First-principles data

With PBEsol, we obtain for the band of the antisymmetric C-H stretch of CH3 bonded to Si (6 modes per cell) at the reacting site after the step S-H* + SiMe3(NMe2) → S-SiMe3* + HNMe2 on germanium (100)-(2×1) surface with one SH group and one hydrogen atom per dimer and the groups lined up on one side of the row (A_cell = 1.3 nm²) (remark: not checked against measurements; the product may have lower forms) an IIR per cell (E ⊥ surface) of 7.9 km/mol.
With LAK with a full core hole on r2SCAN geometries, we obtain for an O atom (neighbours Ga at 1.87 Å (which has 5 O), In at 2.09 Å (5 O), In at 2.12 Å (5 O); 2.28 Å from the defect) at an O vacancy (charge +2; the missing O was bonded to 2 In and 2 Ga; nearest metals Ga at 2.0 Å, Ga at 2.1 Å, In at 2.4 Å, In at 2.5 Å and Ga at 3.2 Å) in amorphous indium gallium oxide with an atomic In:Ga ratio of 1:1 (1 eV broadening, energies calibrated against the measured ZnO peak) (remark: such values missed their lab check; a learned potential made the glass) a leading-edge position of the O K-edge XAS at σ_abs = 0.25 Mb of 531.74 eV, an O K-edge absorption centroid position in the 528–548 eV window of 538.24 eV, an O K-edge XANES peak energy (peak 1 of 2) of 533.7 eV and an E_peak (O K-edge XAS, 2nd of 2 peaks) of 539.8 eV.
Calculations on an In atom (with a share of the trapped electrons; neighbours O at 2.12, 2.22 and 2.26 Å; nearest metal Zn at 3.05 Å; 1.47 Å from the defect) at an O vacancy with one H 2.8 Å away (charge -1; as H on metal; the missing O was bonded to 2 In, 1 Ga and 1 Zn; the metals nearest to the vacant site are In at 1.5 Å, In at 2.1 Å, Zn at 2.2 Å, Ga at 2.2 Å and Ga at 3.4 Å) in amorphous phase of In-Ga-Zn-O with 3:1:2 cation stoichiometry with LAK on r2SCAN geometries (remark: such values missed their lab check, which had only other elements; a learned potential made the glass; metals trap two of the electrons, and in HSE06 such forms are almost never as stable as charge +1) yield a ¹¹⁵In nuclear quadrupole coupling constant (C_Q) of -308 MHz and an electric-field-gradient (EFG) asymmetry η of 0.45.
Calculations on the band of the Ga-O stretch of OH bonded to two Ga (the higher in wavenumber of 2 such; one mode per cell) at the reacting site after the step O-GaMe2* + H2O → O-GaMe(OH)* + CH4 (earlier: GaMe3 binds at O-H and loses Me as CH4) on amorphous InGaZnO₄ slab bearing 6.9 OH per square nanometer of surface (A_cell = 1.2 nm²) with PBEsol (remark: not checked against measurements; one small patch, and a learned potential made the glass; the product may have lower forms) yield an IIR per cell (E ⊥ surface) of 0.8 km/mol.
Calculations on a single iridium adatom at an A-type step, with its square microfacet, on Hf(0001) with PBEsol (remark: the same calculation in r2SCAN+rVV10 missed its lab check on barriers) yield an activation energy for adatom hopping on the upper terrace of 0.480 eV, a diffusion barrier for hopping along the lower step edge of 0.819 eV, a descent saddle-point energy for the hop mechanism, relative to the upper-edge adsorption site of 0.865 eV, a step-edge (Ehrlich–Schwoebel) barrier for interlayer hopping, descent saddle minus terrace saddle of 0.378 eV, an Eex for descent of the step (from the upper edge) of 0.569 eV and an EES (exchange), descent saddle relative to terrace saddle of 0.082 eV.
Calculations on an O atom (of a hydroxyl; neighbours Zn at 1.91 Å (which has 4 O), In at 2.18 Å (6 O); H at 0.973 Å; 0.97 Å from the defect) at interstitial H (charge +1; as a hydroxyl; nearest metals Zn at 2.4 Å, Ga at 2.6 Å, In at 2.7 Å, Ga at 2.9 Å and Ga at 3.3 Å) in amorphous phase of In-Ga-Zn-O with 1:4:1 cation stoichiometry with r2SCAN (remark: not checked against measurements; a learned potential made the glass; without the cell's charged background, about 0.2 eV higher per unit of positive charge; with the core hole its sign may differ) yield an initial-state contribution to the O 1s binding energy shift from the average over O atoms in the defect-free film of 0.11 eV and a ΔEB(O 1s, initial state) with respect to the same site in the defect-free cell of 0.64 eV.
With r2SCAN, we obtain for the (Mn(Ga) + Sn(Ga)) complex in α-gallium nitride (most stable configuration of each charge state) (remark: not checked against measurements) a relaxation volume for q = +1, EF at the VBM of 8.4 Å^3, a defect relaxation volume in charge state +1 at EF = E_CBM of 14.1 Å^3, a sensitivity of the defect formation energy to biaxial tensile strain in the (001) plane, charge state +1, electron chemical potential at the VBM of -227 meV/%, a lowest slope of formation energy vs. tensile strain among defect orientations, uniaxial stress along [100], charge +1, Fermi level at the valence band maximum of -104 meV/% and a max ∂E_form/∂ε for [100] uniaxial stress, tension positive, maximum taken over orientations, charge state q = +1, εF = VBM of -61 meV/%.
Calculations on the reaction CHOH* → CH* + OH* on Al/Ru-terminated RuAl(110) with r2SCAN+rVV10//rev-vdW-DF2 (remark: not checked against measurements; the slab's lower magnetic state isn't used) yield a reaction energy with each species adsorbed separately of -1.25 eV.
Calculations on a C atom (bonded to 3 H and N; one of 4 alike) of intact adsorbed Mo(NtBu)2(NMe2)2 on bare Cu(111) (coverage 0.67 per nm²) with RPBE ΔSCF on r2SCAN+rVV10 geometries (remark: not checked against measurements) yield a core-level C 1s binding-energy shift (relative to C bonded to 3 H and N in gaseous Mo(NtBu)2(NMe2)2, after adding the adsorbate-free surface's work function) of -0.57 eV.
With RPBE//rev-vdW-DF2, we obtain for the reaction SiCl* → Cl* + Si* on Si-terminated tetragonal WSi2(112) precovered with 12.1 O per nm² (lateral cell area: 1.24 nm²) (remark: the surface itself rearranges; the layer rearranges into a higher form than its reference, and a lower one may exist; an adsorbed state may be short-lived; the barrier may be far too high, as the path may not begin at the reactant's lowest pose; the saddle has no imaginary mode on a rigid slab; may include a further rebuilding of the surface) an energy barrier for the surface reaction from the adsorbed initial state of 0.64 eV.
Calculations on gaseous SiMe2(OEt) (name: ethoxodimethylsilicon) with binary-encounter-Bethe (BEB) theory on G0W0 levels//ωB97X-D3(BJ) (remark: not checked against measurements) yield a total cross section for ionization by electron impact at 50 eV of 16.7 Å², a total cross section for ionization by electron impact at 70 eV of 17.6 Å², a total cross section for ionization by electron impact at 100 eV of 17.0 Å², a total cross section for ionization by electron impact at 200 eV of 13.4 Å², a total cross section for ionization by electron impact at 500 eV of 7.78 Å² and a total cross section for ionization by electron impact at 1000 eV of 4.69 Å².
With r2SCAN, we obtain for a freestanding 0.42-nm-diameter nanowire oriented along the [111] direction of tantalum nitride [Fm-3m, No. 225] (10 atoms per unit cell, composition Ta₅N₅, T = 300 K, transport along the wire axis) (remark: not checked against measurements; gapped, so only thermal carriers conduct and the value is very unsure) a ballistic conductance Gb of 0.000 G₀, a G_ballistic/A of 0.000 ×10¹⁵ S/m², a bulk-normalized ballistic conductance per area of 0.000 and a (σ/τ)/(σ/τ)_bulk at equal constant τ of 0.000.
Calculations on an H atom (neighbours Zn at 1.81 Å (which has 4 O), In at 1.90 Å (4 O); nearest O at 2.54 and 2.59 Å) at an O vacancy with one H 4.2 Å away (charge -1; as H on metal; the missing O was bonded to 2 In and 2 Zn; the metals nearest to the vacant site are In at 1.6 Å, Zn at 2.0 Å, Zn at 2.5 Å, In at 3.1 Å and Zn at 3.3 Å) in amorphous indium zinc oxide with an atomic In:Zn ratio of 1:2 with HSE06 on r2SCAN geometries (remark: such values missed their lab check, which had only other elements; a learned potential made the glass; it may ionize in a larger cell; metals trap two of the electrons, and in HSE06 such forms are almost never as stable as charge +1; the sign means little, as η is near 1) yield an electric quadrupole coupling constant C_Q of the ²H nucleus of 0.031 MHz and an electric-field-gradient (EFG) asymmetry η of 0.90.
With ωB97M-V//ωB97X-D3(BJ), we obtain for the gas-phase dissociation Sb(NHMe)3⁺ → Sb(NHMe)2 + NHMe⁺ (rearranged) (remark: not checked against measurements) an E_diss at 0 K of 1.01 eV.
With r2SCAN + T-matrix, we obtain for Clᵢ in c-boron nitride (q = +1) (remark: not checked against measurements; the defect's scattering is probably a little low; a charged defect's resonance can depend on the cell's size; rough, as a distortion around the defect is nearly unstable) a lowest resonant phonon-scattering frequency, sharp or broad, from the scattering phase shifts of 2.7 THz.
With rev-vdW-DF2, we obtain for the dissociation of adsorbed CH₂N(CH)CH₂CH₂N into adsorbed CHN(CH)CH₂CH₂N and H on the Co/Si-terminated CoSi₂(110) surface a C-H bond length in the transition state (breaking bond) of 1.72 Å, a magnitude of the TS imaginary frequency with the slab atoms held fixed of 683 1/cm, a net Bader charge of the adsorbate at the transition state of -2.89 e and a ZPE correction to Ea,fwd of -0.17 eV.